DFT results

According to DFT-r2SCAN, an In atom (bonded to 6 O; 2.60 Å from the defect) at interstitial H (charge +1; as a hydroxyl; nearest metals Ga at 2.5 Å, In at 2.6 Å, In at 2.8 Å, Zn at 2.8 Å and Ga at 2.8 Å) in amorphous InGaZnO₄ (remark: such values missed their lab check, which had only other elements; a learned potential made the glass) has a C_Q (e²qQ/h) of ¹¹⁵In of 162 MHz and an EFG asymmetry parameter η of 0.73.
According to DFT-PBEsol, the band of the N-H stretch of NH bonded to Hf and Si (one mode per cell) at the reacting site after the step N-H* + Hf(NEtMe)4 → N-Hf(NEtMe)3* + HNEtMe on (101) facet of SiO₂ (α-cristobalite) terminated by NH₂ at an areal density of 4.9 nm⁻² (A_cell = 1.6 nm²) (remark: not checked against measurements; one of several forms of this termination; the product may have lower forms) has an infrared intensity per cell for polarization perpendicular to the surface of 1.6 km/mol.